First-principles data

With PET-MAD-S 1.6 (machine-learned potential), we obtain for NaAgCl2 [P-3m1] (-0.75% biaxial strain in the (0001) plane) an energy relative to the unstrained cell of 0.284 meV/atom and a mean in-plane stress, positive in tension of -0.279 GPa.

With PET-OMat-S (machine-learned potential), we obtain for ordered AlAs0.25Sb0.75 [Cm] (-1.5% biaxial strain in the (010) plane) an energy relative to the unstrained cell of 4.583 meV/atom and a mean in-plane stress, positive in tension of -1.710 GPa.